Computed values

With Boltzmann equation in PET-MAD, on a structure that the potential relaxed and DFT didn't, we obtain for ScPdBi in F-43m (temperature: 300, grain: 50) a κl,avg (grain size 50 nm, 300 K, MLIP-BTE) of 3.44 W/mK.